Computed values

1. (100)-oriented IrF4 surface (space group Fdd2), 11.7 Å film: r2SCAN electron affinity 7.10 eV
2. SrYCuS3 (space group Cmcm), cadmium replacing yttrium (Cd(Y)), 1 in 6: LDA (remark: doubtful: it includes the strain energy of another functional's geometry) substitution energy 5.39 eV